Ta10Sb5As2Te (space group Pm) / rev-vdW-DF2 / formation energy per atom -0.24 eV atom⁻¹
In2SnO5 (space group Cmcm) / r2SCAN / formation energy per atom -1.80 eV atom⁻¹